DFT results

With revTPSS, we obtain for TaNb<sub>3</sub>PN<sub>3</sub> (#6) (remark: doubtful: it includes the strain energy of another functional's geometry) an energy of mixing from TaNb3N4 and TaNb3P4 in the Pmm2 structure of 206.6 meV/atom. With revTPSS, we obtain for TaNb<sub>3</sub>P<sub>3</sub>N (#6) (remark: doubtful: it includes the strain energy of another functional's geometry) an energy of mixing from TaNb3N4 and TaNb3P4 in the Pmm2 structure of 167.4 meV/atom.